DFT results

| Compound | System | Functional | Remark | Result |
|---|---|---|---|---|
| Mn_2 cluster on monolayer WS2 | lowest form found, unreacted with the surface | r2SCAN+rVV10 | this method missed its lab check; rests on an intact structure that is metastable against reacting with the surface; its magnetic state differs between methods | energy gain per atom on clustering of isolated adatoms (positive if clustering is favourable) 0.42 eV; energy cost of splitting off one atom as an isolated adatom 0.83 eV; average binding energy per atom of the supported cluster, free-atom reference (positive = bound) 1.06 eV |
| Ru 4-mer on Si(111) with a complete CH3 termination of one CH3 on every top Si atom | lowest form found, unreacted with the surface | HSE06+D3(BJ)//r2SCAN+rVV10 | the same calculation in r2SCAN+rVV10 missed its lab check; may include a change of the surface itself; an atom lies within the surface; includes the cost of raising sunken adatoms to the surface | energy gain per atom on clustering of isolated adatoms (positive if clustering is favourable) -2.21 eV |
| Bi_5 on Ru(0001)-(2×2)-O (0.25 ML, hcp sites) | lowest form found, unreacted with the surface | RPBE | the same calculation in r2SCAN+rVV10 missed its lab check; a larger cell may hold a lower, longer shape | energy gain per atom on clustering of isolated adatoms (positive if clustering is favourable) -0.33 eV; energy cost of splitting off one atom as an isolated adatom -0.67 eV; average binding energy per atom of the supported cluster, free-atom reference (positive = bound) 2.68 eV; reaction energy for dissociation into adsorbed fragments of 3 and 2 atoms -1.03 eV |
| Pt_5 cluster on the clean Ti-terminated TiN(111) surface | lowest form found, unreacted with the surface | r2SCAN+rVV10 | this method missed its lab check; a larger cell may hold a lower, longer shape; the slab's magnetism may be an artefact | energy gain per atom on clustering of isolated adatoms (positive if clustering is favourable) 0.17 eV; energy cost of splitting off one atom as an isolated adatom 0.29 eV; formation energy per atom with respect to bulk metal -1.19 eV; average binding energy per atom of the supported cluster, free-atom reference (positive = bound) 7.30 eV; reaction energy for dissociation into adsorbed fragments of 3 and 2 atoms 0.46 eV |
| Cu(111)-supported Ag5 cluster | lowest form found, unreacted with the surface | DFT-PBEsol | the same calculation in r2SCAN+rVV10 missed its lab check | energy gain per atom on clustering of isolated adatoms (positive if clustering is favourable) 0.20 eV; energy cost of splitting off one atom as an isolated adatom 0.37 eV; formation energy per atom with respect to bulk metal 0.26 eV; average binding energy per atom of the supported cluster, free-atom reference (positive = bound) 2.83 eV; reaction energy for dissociation into adsorbed fragments of 3 and 2 atoms 0.56 eV |
| Pt3 cluster adsorbed on the bare (100) surface of distorted cubic TaN | lowest form found, unreacted with the surface | DFT-PBEsol | the same calculation in r2SCAN+rVV10 missed its lab check; a soft, vacancy-free slab, unlike the real crystal | energy gain per atom on clustering of isolated adatoms (positive if clustering is favourable) 0.54 eV; formation energy per atom with respect to bulk metal 0.71 eV |
| Ta2 cluster on defective freestanding 1L-MoS2, with 1 of every 16 top-face S atoms missing | lowest form found, unreacted with the surface | HSE06+D3(BJ)//r2SCAN+rVV10 | the same calculation in r2SCAN+rVV10 missed its lab check; each separated part has a vacancy of its own; rests on an intact structure that is metastable against reacting with the surface; the flat form isn't level | energy gain per atom on clustering of isolated adatoms (positive if clustering is favourable) -0.68 eV; energy cost of splitting off one atom as an isolated adatom -1.35 eV |
| 2-atom Cu cluster on chlorinated monoclinic HfO2(-111), with 2.3 terminal Cl and 6.9 bridging Cl per nm² | lowest form found, including any reaction with the surface | HSE06+D3(BJ)//r2SCAN+rVV10 | the same calculation in r2SCAN+rVV10 missed its lab check; it reacts with the surface, and a lower structure may well be missing | energy gain per atom on clustering of isolated adatoms (positive if clustering is favourable) 0.01 eV; average binding energy per atom of the supported cluster, free-atom reference (positive = bound) 1.78 eV |